With PET-OMat-S (machine-learned potential), we obtain for V5Fe3 (Cmmm) a Debye temperature Θ_D from the average sound velocity of 499.4 K. Calculations on TiNi2Al3 (P4/mmm, no. 123) with sX-LDA yield a calculated band gap E_g of 0.00 eV. Calculations on RbSnInBr6 (P312, no. 149) with HISS yield a mean atomic volume of 39.5 Å^3/atom. Calculations on Rh3CuAl4 (P4/mmm, no. 123) with GGA-PBEsol yield a lowest optical phonon frequency at Γ (imaginary shown as negative) of 93.81 cm⁻¹, a phonon-induced electrical resistivity parallel to the basal plane at 300 K of 6.316 μΩ cm, a phonon-limited resistivity along the c axis at 300 K of 5.990 μΩ cm, a λ of 0.133 and an electron mean free path λ (300 K) of 37.95 nm. With HSE, we obtain for Ti2Si3C5 (Imm2, no. 44) (remark: doubtful) a hole conductivity effective mass (directional harmonic mean) of 0.752 mₑ. Calculations on In6GaNAs6 (R3m, no. 160) with HSE yield a calculated band gap E_g of 0.00 eV. With HSE, we obtain for Na2CsNbO4 (I-42m, no. 121) (-2% equibiaxial strain in (001)) a mean atomic volume of 17.9 Å^3/atom. Calculations on ordered GaP0.4Sb0.6 (R3m, no. 160) with PET-MAD-S 1.6 (machine-learned potential) yield an incompressibility of 58 GPa.